DFT results

Pt6Al7InSi in P1 / r2SCAN / density: 10.21 g/cm³ / mean distance to the nearest neighbour: 2.529 Å / lattice constant a: 6.753 Å / lattice constant b: 6.761 Å / lattice constant c: 6.766 Å / mean distance from In to its 11 nearest neighbours: 2.885 Å
Mo3 O8 Pb1 in Immm / r2SCAN / density: 6.869 g/cm³ / mean distance to the nearest neighbour: 2.000 Å / lattice constant a: 6.527 Å / lattice constant b: 6.675 Å / lattice constant c: 6.914 Å / mean distance from Pb to its 6 nearest neighbours: 2.342 Å
Cu2 Pd1 Pt1 in P4/mmm / r2SCAN / density: 13.37 g/cm³ / mean distance to the nearest neighbour: 2.586 Å / mean distance from Pd to its 8 nearest neighbours: 2.586 Å / mean distance from Pt to its 8 nearest neighbours: 2.586 Å
Al2 C4 Hg1 In1 Nb8 in Imm2 / r2SCAN / density: 7.921 g/cm³ / mean distance to the nearest neighbour: 2.371 Å / lattice constant a: 3.150 Å / lattice constant b: 28.29 Å / lattice constant c: 5.460 Å / mean distance from Hg to its 12 nearest neighbours: 3.097 Å
O4 Si1 U1 in I4_1/a / PBEsol / density: 8.144 g/cm³ / mean distance to the nearest neighbour: 1.765 Å / lattice constant a: 4.943 Å / lattice constant c: 11.02 Å / mean distance from Si to its 4 nearest neighbours: 1.654 Å [measured: O4 Si1 U1 (coffinite (zircon type), I41/amd): density = 7.155 g/cm³ (298 K, X-ray diffraction)]
Co1 Cu4 Pb2 Se8 Zn1 in Amm2 / PBEsol / density: 6.473 g/cm³ / mean distance to the nearest neighbour: 2.398 Å / lattice constant a: 8.145 Å / lattice constant b: 8.162 Å / lattice constant c: 11.00 Å / mean distance from Co to its 4 nearest neighbours: 2.268 Å
Al4 Ga6 N12 Sc1 Y1 in C2 / r2SCAN / density: 4.849 g/cm³ / mean distance to the nearest neighbour: 1.935 Å / lattice constant a: 9.059 Å / lattice constant b: 9.133 Å / lattice constant c: 7.221 Å / β of the conventional cell: 108.3 °
Al1 B3 N6 Sc2 in P31m / PBEsol / density: 3.442 g/cm³ / mean distance to the nearest neighbour: 1.670 Å / lattice constant a: 5.181 Å / lattice constant c: 4.843 Å / mean distance from Al to its 4 nearest neighbours: 1.831 Å / mean distance from Sc to its 4 nearest neighbours: 2.004 Å
Sc3RuGa2Al2Zn in Amm2 / r2SCAN / density: 5.222 g/cm³ / mean distance to the nearest neighbour: 2.620 Å / lattice constant a: 4.157 Å / lattice constant b: 11.46 Å / lattice constant c: 6.607 Å / mean distance from Al to its 6 nearest neighbours: 2.622 Å
Fe12 Ga1 Ge3 in Imm2 / PBEsol / density: 8.548 g/cm³ / mean distance to the nearest neighbour: 2.488 Å / lattice constant a: 5.088 Å / lattice constant b: 8.300 Å / lattice constant c: 8.811 Å / mean distance from Ge to its 12 nearest neighbours: 2.555 Å
Th2Tl2Au2Se5S in Amm2 / PBEsol / density: 8.929 g/cm³ / mean distance to the nearest neighbour: 2.736 Å / lattice constant a: 10.62 Å / lattice constant b: 4.174 Å / lattice constant c: 14.21 Å / mean distance from Se to its 3 nearest neighbours: 2.797 Å
As1 O8 P1 Zn3 in P1 / r2SCAN / density: 4.719 g/cm³ / mean distance to the nearest neighbour: 1.702 Å / lattice constant a: 5.086 Å / lattice constant b: 5.121 Å / lattice constant c: 6.590 Å / mean distance from P to its 4 nearest neighbours: 1.544 Å
Bi1 I3 Zn3 in Pm / r2SCAN / density: 5.238 g/cm³ / mean distance to the nearest neighbour: 2.667 Å / lattice constant a: 7.298 Å / lattice constant b: 4.486 Å / lattice constant c: 7.611 Å / β of the conventional cell: 91.05 °
Pt3SO3 in R-3c / r2SCAN / density: 11.17 g/cm³ / mean distance to the nearest neighbour: 2.028 Å / lattice constant a: 8.395 Å / lattice constant c: 9.725 Å / mean distance from O to its 3 nearest neighbours: 2.022 Å / mean distance from S to its 3 nearest neighbours: 2.180 Å
Co1 Ge1 Si1 in F-43m / r2SCAN / density: 6.566 g/cm³ / mean distance to the nearest neighbour: 2.358 Å / mean distance from Si to its 4 nearest neighbours: 2.358 Å / mean distance from Ge to its 4 nearest neighbours: 2.358 Å
Ga2Al2TeSe5 in P1 / HSE06 / density: 4.524 g/cm³ / mean distance to the nearest neighbour: 2.416 Å / lattice constant a: 6.703 Å / lattice constant b: 6.853 Å / lattice constant c: 6.891 Å / mean distance from Te to its 2 nearest neighbours: 2.530 Å